Calculated properties

We ran r²SCAN+rVV10 on antimony (Sb) [I-43m] and found that its shear modulus is 4 GPa and its Young's modulus is 10 GPa. In the lab, Sb (R-3m) shows a shear modulus of 19.8 GPa and a Young's modulus of 77.8 GPa. We ran r²SCAN+DMFT at 600 K on ScTi3N4 [C2/m] (double counting: following, bands: r2scan, kelvin: 600) and found that its magnetic ions' share of the states at the poorer edge of the gap by DMFT, taken as 0 if there is no gap or a wide band sets it is 0.00 %. We ran derived from the RPA on the spins' coupling (on r²SCAN+U's orbitals) on zinc-blende CoO [F-43m] and found that its absolute difference in energy between parallel spins and the best other order by the RPA is 102 meV per magnetic atom. We ran r²SCAN+D4 on C4H2ON3ClF6 [P-1] and found that its lattice energy is 98.1 kJ/mol.